formula	system	method	remark	result
(101)-oriented α-cristobalite SiO2 with 4.9 × 10¹⁴ surface OCH3 groups/cm²	O atom (in OH; bonded to H, and to C of the surface; donating an H bond to O) of reacted atomic O (turned into OH (with H from the slab, on C)), coverage 0.61 per nm²	PBEsol ΔSCF on r²SCAN+rVV10 geometries	its lab check passed, but had no case like this; other products may be lower	EB(O 1s) (adsorbate-free surface E_vac = 0, calibrated to one experimental line) 537.25 eV; O 1s binding energy shift relative to the substrate peak 0.39 eV
hydroxylated (-111) surface of monoclinic ZrO2 with 4.5 bridging OH groups per nm²	surface O atom (bonded to 3 Zr, and to Zr of the adsorbate; 1.0 Å below the adsorbate-free surface's top heavy atom) beside the adsorbed product of the step O-Zr(NMe2)3* → O-Zr(NMe2)(NMeCH2)* + HNMe2 (earlier: Zr(NMe2)4 binds at O-H and loses NMe2 as HNMe2), coverage 0.75 per nm²	r²SCAN ΔSCF on r²SCAN+rVV10 geometries	its lab check passed, but had no case like this; the product may have lower forms	EB(O 1s) (adsorbate-free surface E_vac = 0, calibrated to one experimental line) 534.89 eV; O 1s binding energy shift relative to the substrate peak 0.23 eV; initial-state O 1s chemical shift referenced to the substrate signal 0.25 eV; final-state contribution to the O 1s core-level shift relative to the substrate peak -0.02 eV
bare (10-10) facet of hexagonal wurtzite ZnO	surface O atom (bonded to 3 Zn, and to Al of the adsorbate; 0.1 Å above the adsorbate-free surface's top heavy atom; O-Zn 1.94 to 2.08 Å, O-adsorbate Al 1.88 Å) beside the adsorbed product of the step AlMe2(OiPr) → AlMe(OiPr)* + Me*, coverage 0.75 per nm²	HSE06 ΔSCF on r²SCAN+rVV10 geometries	its lab check passed, but had no case like this; the product may have lower forms	EB(O 1s) (adsorbate-free surface E_vac = 0, calibrated to one experimental line) 536.00 eV; O 1s binding energy shift relative to the substrate peak 0.63 eV
aminated monoclinic HfO2(001), with 3.8 bridging NH2 and 3.8 bridging OH per nm²	surface O atom (bonded to H and 2 Hf; accepting an H bond from O, donating an H bond to Cl; 0.3 Å below the adsorbate-free surface's top heavy atom) beside reacted HCl (split into Cl (on Hf) and H (on O)), coverage 0.95 per nm²	r²SCAN ΔSCF on r²SCAN+rVV10 geometries	its lab check passed, but had no case like this; the surface is metastable, as it has a lower form; other products may be lower	EB(O 1s) (adsorbate-free surface E_vac = 0, calibrated to one experimental line) 536.48 eV; O 1s binding energy shift relative to the substrate peak 1.77 eV; initial-state O 1s chemical shift referenced to the substrate signal 0.87 eV; final-state contribution to the O 1s core-level shift relative to the substrate peak 0.90 eV
bare Si(100), with buckled dimers (p(2×2))	O atom (bonded to Mo, and to Si of the surface; O-Mo 1.83 Å, O-surface Si 1.74 Å) of intact adsorbed MoO2Cl2, coverage 0.85 per nm²	HSE06 ΔSCF on r²SCAN+rVV10 geometries	its lab check passed, but had no case like this; at best metastable, as a reacted form is lower; less sure, as electrons probably drifted into a level that the hole pulls down	EB(O 1s) (adsorbate-free surface E_vac = 0, calibrated to one experimental line) 536.09 eV
a-Ta2O5 (4.7 OH/nm²)	surface O atom (bonded to 2 Ta; 1.9 Å below the adsorbate-free surface's top heavy atom) beside the adsorbed product of the step O-H* + O-Ti(NMe2)3* → (O)2Ti(NMe2)2* + HNMe2 (earlier: Ti(NMe2)4 binds at O-H and loses NMe2 as HNMe2), coverage 0.79 per nm²	r²SCAN ΔSCF on r²SCAN+rVV10 geometries	its lab check passed, but had no case like this; one small patch, and a learned potential made the glass; the surface is metastable, as it has a lower form; the product may have lower forms	EB(O 1s) (adsorbate-free surface E_vac = 0, calibrated to one experimental line) 534.94 eV; O 1s binding energy shift relative to the substrate peak -0.29 eV; initial-state O 1s chemical shift referenced to the substrate signal -0.33 eV; final-state contribution to the O 1s core-level shift relative to the substrate peak 0.04 eV
hydroxylated α-Al2O3(0001) substrate with 5.1 × 10¹⁴ terminal and 5.1 × 10¹⁴ bridging OH groups per cm²	surface O atom (bonded to Al, and to Si of the adsorbate; level with the adsorbate-free surface's top heavy atom) beside the adsorbed product of the step O-H* + SiMe3(NMe2) → O-SiMe3* + HNMe2, coverage 0.73 per nm²	PBEsol ΔSCF on r²SCAN+rVV10 geometries	its lab check passed, but had no case like this; the product may have lower forms	EB(O 1s) (adsorbate-free surface E_vac = 0, calibrated to one experimental line) 536.04 eV; O 1s binding energy shift relative to the substrate peak -0.47 eV
hydroxylated β-Ga2O3(010) (5.8 terminal OH/nm², 5.8 bridging OH/nm²)	O atom (in CHO2; bonded to C, and to Ga of the surface; one of 2 alike) of the adsorbed product of the step OH* + HCOOH → O2CH* + H2O, coverage 0.73 per nm²	HSE06 ΔSCF on r²SCAN+rVV10 geometries	its lab check passed, but had no case like this; the product may have lower forms	EB(O 1s) (adsorbate-free surface E_vac = 0, calibrated to one experimental line) 537.31 eV; O 1s binding energy shift relative to the substrate peak 1.55 eV